When chalcopyrite CdSnAs2 (#122) is calculated with r2SCAN+rVV10, the mean on-site force constant Φ_ii of Cd is 89 N/m, the mean on-site force constant Φ_ii of Sn is 163 N/m and the mean on-site force constant Φ_ii of As is 145 N/m.
When Cu2O (Pn-3m) is calculated with r2SCAN, the mean on-site force constant Φ_ii of Cu is 160 N/m and the mean on-site force constant Φ_ii of O is 285 N/m.
We ran r2SCAN on Ba1 Cu1 O6 Te1 (#149) and found that its mean on-site force constant Φ_ii of Ba is 82 N/m, its mean on-site force constant Φ_ii of Cu is 394 N/m, its mean on-site force constant Φ_ii of Te is 643 N/m and its mean on-site force constant Φ_ii of O is 207 N/m.
When C54 TiSi2 (#70) is calculated with r2SCAN, the mean on-site force constant Φ_ii of Ti is 241 N/m and the mean on-site force constant Φ_ii of Si is 140 N/m.
When P2 Pd2 Sr1 (#139) is calculated with r2SCAN, the mean on-site force constant Φ_ii of Sr is 98 N/m, the mean on-site force constant Φ_ii of Pd is 54 N/m and the mean on-site force constant Φ_ii of P is 125 N/m.
When BaMoO4 (I41/amd) is calculated with r2SCAN, the mean on-site force constant Φ_ii of Ba is 101 N/m, the mean on-site force constant Φ_ii of Mo is 983 N/m and the mean on-site force constant Φ_ii of O is 244 N/m.
When Al3 Cl1 Ge3 Li4 O12 (#218) is calculated with r2SCAN, the mean on-site force constant Φ_ii of Li is 51 N/m, the mean on-site force constant Φ_ii of Al is 473 N/m, the mean on-site force constant Φ_ii of Ge is 634 N/m, the mean on-site force constant Φ_ii of O is 303 N/m and the mean on-site force constant Φ_ii of Cl is 27 N/m.
We ran r2SCAN+U on Ga1 Mn1 Mo1 O6 (#102) and found that its mean on-site force constant Φ_ii of Mn is 421 N/m, its mean on-site force constant Φ_ii of Ga is 249 N/m, its mean on-site force constant Φ_ii of Mo is 464 N/m and its mean on-site force constant Φ_ii of O is 238 N/m.
When arsenopyrite-type FeAsTe is calculated with r2SCAN, the mean on-site force constant Φ_ii of Fe is 245 N/m, the mean on-site force constant Φ_ii of As is 191 N/m and the mean on-site force constant Φ_ii of Te is 180 N/m.
We ran r2SCAN+rVV10 on Cs1 Mn1 S3 (#2) and found that its mean on-site force constant Φ_ii of Cs is 30 N/m, its mean on-site force constant Φ_ii of Mn is 205 N/m and its mean on-site force constant Φ_ii of S is 110 N/m.
We ran r2SCAN on Ca1 F6 Rh1 (#148) and found that its mean on-site force constant Φ_ii of Ca is 125 N/m, its mean on-site force constant Φ_ii of Rh is 769 N/m and its mean on-site force constant Φ_ii of F is 125 N/m.
We ran r2SCAN on Ba3V4O13 (C2/c) and found that its mean on-site force constant Φ_ii of Ba is 83 N/m, its mean on-site force constant Φ_ii of V is 813 N/m and its mean on-site force constant Φ_ii of O is 246 N/m.
When Ni4 P2 Zr1 (#136) is calculated with r2SCAN, the mean on-site force constant Φ_ii of Zr is 145 N/m, the mean on-site force constant Φ_ii of Ni is 158 N/m and the mean on-site force constant Φ_ii of P is 207 N/m.
We ran r2SCAN on Mn1 S2 Zn1 (#156) and found that its mean on-site force constant Φ_ii of Zn is 102 N/m, its mean on-site force constant Φ_ii of Mn is 119 N/m and its mean on-site force constant Φ_ii of S is 140 N/m.
We ran r2SCAN on LaTiAsO2 (Cmcm) and found that its mean on-site force constant Φ_ii of La is 164 N/m, its mean on-site force constant Φ_ii of Ti is 183 N/m, its mean on-site force constant Φ_ii of As is 136 N/m and its mean on-site force constant Φ_ii of O is 147 N/m.
We ran r2SCAN on Ba2 Cu3 F2 O4 (#139) and found that its mean on-site force constant Φ_ii of Ba is 86 N/m, its mean on-site force constant Φ_ii of Cu is 245 N/m, its mean on-site force constant Φ_ii of O is 169 N/m and its mean on-site force constant Φ_ii of F is 31 N/m.
We ran r2SCAN+rVV10 on Ca1 S8 Sr1 Y4 (#160) and found that its mean on-site force constant Φ_ii of Sr is 110 N/m, its mean on-site force constant Φ_ii of Ca is 96 N/m, its mean on-site force constant Φ_ii of Y is 139 N/m and its mean on-site force constant Φ_ii of S is 102 N/m.
We ran r2SCAN+rVV10 on Te1 Zn1 (#186) and found that its mean on-site force constant Φ_ii of Zn is 90 N/m and its mean on-site force constant Φ_ii of Te is 125 N/m.
We ran r2SCAN on Mg2 Mo1 O7 Se1 (#4) and found that its mean on-site force constant Φ_ii of Mg is 155 N/m, its mean on-site force constant Φ_ii of Mo is 989 N/m, its mean on-site force constant Φ_ii of Se is 556 N/m and its mean on-site force constant Φ_ii of O is 262 N/m.
We ran r2SCAN on Ge1 Sc3 Se2 (#71) and found that its mean on-site force constant Φ_ii of Sc is 103 N/m, its mean on-site force constant Φ_ii of Ge is 155 N/m and its mean on-site force constant Φ_ii of Se is 116 N/m.
We ran r2SCAN on D022 VNi3 (I4/mmm) and found that its mean on-site force constant Φ_ii of V is 157 N/m and its mean on-site force constant Φ_ii of Ni is 160 N/m.
We ran r2SCAN+U on rutile VO2 (#136) and found that its mean on-site force constant Φ_ii of V is 307 N/m and its mean on-site force constant Φ_ii of O is 205 N/m.
When Au1 F4 (#43) is calculated with r2SCAN, the mean on-site force constant Φ_ii of Au is 625 N/m and the mean on-site force constant Φ_ii of F is 140 N/m.
When F5 Y1 Zn1 (#15) is calculated with r2SCAN, the mean on-site force constant Φ_ii of Y is 272 N/m, the mean on-site force constant Φ_ii of Zn is 191 N/m and the mean on-site force constant Φ_ii of F is 107 N/m.